With r2SCAN+rVV10, we obtain for R-3m MgAl2Se4(0001) on P-3m1 Ge2Sb2Te5(0001) a work of separation (WoS) of 0.216 J m⁻², a d_min (film–substrate) of 3.71 Å and an interfacial dipole energy of -0.0940 eV.
With r²SCAN, we obtain for Ta₃Si deposited on ZrO₂ (remark: a learned potential made the glass) a work function Φ of the detached electrode of 3.85 eV and an unrelaxed work of separation of 2.93 J m⁻².
With r2SCAN+rVV10, we obtain for SiGe (110) on Ca₂PI (101̄1) a work of separation (WoS) of 0.623 J m⁻², a d_min (film–substrate) of 2.32 Å and an interfacial dipole energy of 1.57 eV.
Calculations on Lu₂O₃ (100) on CaMoO₄ (001) with r2SCAN+rVV10 yield a work of separation (WoS) of 1.40 J m⁻², a d_min (film–substrate) of 2.15 Å and an interfacial dipole energy of 0.150 eV.